First-principles data

r²SCAN on HSE06 geometries predicts that a cobalt substitutional on silicon in Si2N2O (Cmc21, orthorhombic) (charge -2, spin 3/2, about C1 symmetry, nucleus: Co with 1 O at 1.87 Å and 3 N at 1.95 to 1.96 Å, part of the defect and with the most spin) has a N↑ − N↓ in the atom's Voronoi cell of 2.580 electrons.
DFT (r2SCAN) gives a Zn atom (bonded to 5 O; 3.54 Å from the defect) at an O vacancy holding one H (charge +1; as H on metal; the missing O was bonded to 2 In, 1 Ga and 1 Zn; nearest metals In at 2.0 Å, In at 2.1 Å, Ga at 2.7 Å, Zn at 2.9 Å and Zn at 3.0 Å) in a-In–Ga–Zn–O with cation ratio In:Ga:Zn = 3:2:1 (remark: such values missed their lab check; a learned potential made the glass) a ⁶⁷Zn NQCC (C_Q) of 7.4 MHz and an EFG tensor asymmetry of 0.80.
r²SCAN with semicore states predicts that an O atom (bonded to 3 Ga at 1.87 to 1.93 Å) in amorphous Ga-Zn oxide (Ga:Zn = 5:1) (defect-free, quenched sample 7) (remark: such values missed their lab check; a learned potential made the glass) has an electric quadrupole coupling constant C_Q of the O-17 nucleus of 5.64 MHz.
harmonic transition-state theory on optB88-vdW//rev-vdW-DF2 predicts that the reaction MoH2(EtCp)2* → MoH2(EtCp)* + (EtCp)* on Mo(110) precovered with 1.7 (EtCp) per nm² (surface cell area 1.75 nm²) (remark: the same calculation in rev-vdW-DF2 missed its lab check on clean surfaces' barriers; an adsorbate's ring lies on the surface, and has nearly left its metal; only an estimate, as no saddle converged; may be too fast, as any rise to the separated fragments isn't counted) has a 200 °C forward rate constant, log10(k/s⁻¹) of 5.2, a 300 °C forward rate constant, log10(k/s⁻¹) of 6.5 and a 400 °C forward rate constant, log10(k/s⁻¹) of 7.4.
r²SCAN+rVV10 gives a chromium interstitial in MgZnSe2 (magnesium zinc selenide) (P-4m2, tetragonal) (alloy with ordered site occupancies) (remark: a lower state may be missing) a no. of unpaired electrons for defect charge +3 of 3, a no. of unpaired electrons for defect charge +2 of 4, a no. of unpaired electrons for defect charge +1 of 5, a no. of unpaired electrons for defect charge 0 of 4, a m_loc(Cr), q = +3, PAW-sphere projection of 2.95 μ_B and a m_loc(Cr), q = +2, PAW-sphere projection of 3.42 μ_B.
RPBE predicts that Co (P63/mmc, hexagonal) (shear plane (10-10), shear direction [-12-10], remaining stresses zero) (remark: not checked against measurements; the functionals may not fail in the same way) has an engineering shear strain γ at the ideal shear strength of 10.5 %.
harmonic transition-state theory on RPBE//rev-vdW-DF2 predicts that the reaction BH3* → BH2* + H* on Ir(111) precovered with 2.5 Me-amd per nm² (1.61 nm² cell, Me-amd: N,N'-dimethylacetamidinate) (remark: no saddle was found on the path; further bonds break past the saddle) has a 200 °C forward rate constant, log10(k/s⁻¹) of 9.6, a 300 °C forward rate constant, log10(k/s⁻¹) of 10.3, a 400 °C forward rate constant, log10(k/s⁻¹) of 10.8 and a 300 °C reverse rate constant per site at unit coverages, log10(k/s⁻¹) of 13.1.
DFT (r2SCAN) predicts that a Ga atom (bonded to 5 O; to 4 O without the defect; 2.92 Å from the defect) at an O vacancy (charge +2; the missing O was bonded to 2 Ga and 1 Zn; nearest metals Ga at 2.0 Å, Zn at 2.2 Å, Ga at 2.2 Å, Ga at 2.9 Å and Ga at 2.9 Å) in amorphous In-Ga-Zn oxide (In:Ga:Zn = 1:3:2) (remark: not checked against measurements; a learned potential made the glass; without the cell's charged background, about 0.2 eV higher per unit of positive charge; with the core hole its sign may differ) has a Ga 1s XPS binding energy shift (initial-state approximation) referenced to the mean of all Ga sites in the defect-free film of 0.46 eV and a Ga 1s BE shift (initial state only, same atom, defective minus pristine) of 0.39 eV.
HSE06-D3(BJ)//r²SCAN+rVV10 predicts that the reaction Si-H* + AlH3(NMe3) → Si-AlH2(NMe3)* + H2 (ligand exchange on a hydrogen-ended surface) on Si(100)-(2×1), with one H on each dimer atom (1.18 nm² cell) (remark: not checked against measurements) has an E_act (adsorbed reactants → TS) of 1.19 eV, a saddle-point energy relative to the reactant asymptote of 0.65 eV and an activation barrier for the reverse reaction, starting from the adsorbed products of 1.29 eV.
r²SCAN+rVV10 gives the ligand transfer F* + CH3OH → OCH3* + HF, which hands OCH3 to a top Zn atom (originally bonded to 4 F and 1 O) on surface-fluorinated wurtzite ZnO(10-10), θ(F) = 11.9 nm⁻² (1.34 nm² surface cell) (remark: not checked against measurements; the surface is metastable, as it has a lower form) an adsorption energy before reaction (negative if bound) of -1.01 eV, an energy of reaction between the separated reactants and the separated products of -0.04 eV, a reaction energy from the separated reactants to the adsorbed products, before desorption of -0.46 eV and an energy of the desorbed gaseous product relative to its adsorbed state of 0.41 eV.
DFT (r2SCAN) gives a nitrogen substitutional on phosphorus paired with an oxygen substitutional on phosphorus in zinc-blende InP (F-43m, cubic) (charge +1, Cs symmetry, atom: the defect's N, with 4 In as neighbours) (remark: the structure may be metastable in r2SCAN) a maximum eigenvalue of the atom's 3×3 on-site Hessian block (all other atoms frozen) of 11.6 eV/Å², an on-site IFC (intermediate axis, other atoms fixed) of 8.88 eV/Å² and a smallest eigenvalue of the on-site force-constant matrix with all other atoms held fixed of 7.65 eV/Å².
collision-limit rate theory on PW6B95-D3(BJ)//ωB97X-D3(BJ) gives NbH3Cl2 + H2 → NbH4Cl + HCl (gas-phase protonolysis) (remark: the same calculation in ωB97M-V missed its lab check on rates; no saddle was found, and the real rate may be far lower) a log10 of an upper limit on the rate constant (cm³ molecule⁻¹ s⁻¹) at 100 °C in the high-pressure limit of -36.0, a log10 of an upper limit on the rate constant (cm³ molecule⁻¹ s⁻¹) at 200 °C in the high-pressure limit of -29.9, a log10 of an upper limit on the rate constant (cm³ molecule⁻¹ s⁻¹) at 300 °C in the high-pressure limit of -26.0 and a log10 of an upper limit on the rate constant (cm³ molecule⁻¹ s⁻¹) at 400 °C in the high-pressure limit of -23.3.